First-principles data

half-Heusler LuNiSb in F-43m; r2SCAN meta-GGA; D_calc: 9.79 g cm⁻³; decomposition energy ΔE_d (compound minus competing phases): -149 meV per atom; cohesion energy: 4.80 eV per atom
La2LuMg in Fm-3m; r2SCAN meta-GGA; D_calc: 6.16 g cm⁻³; cohesion energy: 3.48 eV per atom; electronic DOS g(E_F): 0.861 per eV per atom
Cd2I3 in P-3m1; r2SCAN+rVV10; D_calc: 5.54 g cm⁻³; decomposition energy ΔE_d (compound minus competing phases): 23 meV per atom; cohesion energy: 2.02 eV per atom
BCo in Cmcm; r2SCAN meta-GGA; D_calc: 7.59 g cm⁻³; decomposition energy ΔE_d (compound minus competing phases): 20 meV per atom; cohesion energy: 5.73 eV per atom; electronic DOS g(E_F): 0.31 per eV per atom [experiment: BCo (Pnma): density 7.25 g/cm³ (291 K)]
NiAs-type ScTe in P63/mmc; r2SCAN+rVV10; D_calc: 5.66 g cm⁻³; cohesion energy: 4.72 eV per atom; electronic DOS g(E_F): 0.68 per eV per atom [experiment: density 5.65 g/cm³ (hexagonal, 298 K)]
LaO4U in R-3m; r2SCAN meta-GGA; D_calc: 8.71 g cm⁻³; decomposition energy ΔE_d (compound minus competing phases): -50 meV per atom; cohesion energy: 7.21 eV per atom
Rh2TiSn in I4/mmm; r2SCAN meta-GGA; D_calc: 9.96 g cm⁻³; decomposition energy ΔE_d (compound minus competing phases): -40 meV per atom; cohesion energy: 5.49 eV per atom; electronic DOS g(E_F): 0.38 per eV per atom
CeInRh2 in Fm-3m; DFT (PBE); D_calc: 9.95 g cm⁻³; decomposition energy ΔE_d (compound minus competing phases): 9 meV per atom; cohesion energy: 5.15 eV per atom; electronic DOS g(E_F): 1.83 per eV per atom
Na3OS3V in Cmc21; r2SCAN meta-GGA; D_calc: 2.29 g cm⁻³; decomposition energy ΔE_d (compound minus competing phases): -26 meV per atom; cohesion energy: 4.02 eV per atom
H2K2O5Te in P-1; DFT (PBEsol); D_calc: 3.24 g cm⁻³
Ge2In6O9Pt in Fm-3m; r2SCAN meta-GGA; D_calc: 7.56 g cm⁻³; decomposition energy ΔE_d (compound minus competing phases): -27 meV per atom; cohesion energy: 4.59 eV per atom
Bi3Ni in Pnma; r2SCAN+rVV10; D_calc: 10.90 g cm⁻³; decomposition energy ΔE_d (compound minus competing phases): 13 meV per atom; cohesion energy: 3.13 eV per atom; electronic DOS g(E_F): 0.46 per eV per atom [experiment: density 10.9 g/cm³ (single crystal, X-ray density, X-ray diffraction)]